Simulation summary

Compound, Space group, Case, Method, Remark, "Activation energy for Ru-vacancy-mediated diffusion at equilibrium under Ru-rich conditions, referenced to the most stable site [eV]", "Activation energy for Al-vacancy-mediated diffusion at equilibrium under Ru-rich conditions, referenced to the most stable site [eV]", "Activation energy for Ru-vacancy-mediated diffusion at equilibrium under Al-rich conditions, referenced to the most stable site [eV]", "Activation energy for Al-vacancy-mediated diffusion at equilibrium under Al-rich conditions, referenced to the most stable site [eV]"
cubic RuAl (ruthenium aluminide), No. 221, "solute Co atoms, chemical potentials bounded by the elemental phases or spontaneous vacancy formation, competing compounds not considered", RPBE on r²SCAN geometries, the same calculation in r2SCAN missed its lab check; this route is in doubt, 3.67, 5.65, 2.41, 9.45